Computed values

Formula & Space group & Case & Functional & Remark & Isotropic hyperfine coupling constant of ⁶⁷Zn [MHz] & ⁶⁷Zn dipolar hyperfine coupling T (A∥ = a_iso + 2T) [MHz] \\
\hline
wurtzite ZnO & P6₃mc, no. 186 & Pt_Zn defect, charge -1, spin 1/2, about Cs symmetry, nucleus: Zn with 4 O at 1.98 to 1.99 Å, 2.85 Å from the atom with the most spin, mean of 2 alike & r²SCAN on HSE06 geometries & the isotropic part lacks core polarization & -7.25 & 1.13 \\